Computed values

formula & symmetry & case & theory & strain energy per atom [meV atom⁻¹] & tension-positive uniaxial stress [GPa] \\
\hline
orthorhombic AlGa₂NAs₂ & Imm2 & +1.5% uniaxial strain along [100] & DFT-LDA & 1.849 & 2.262 \\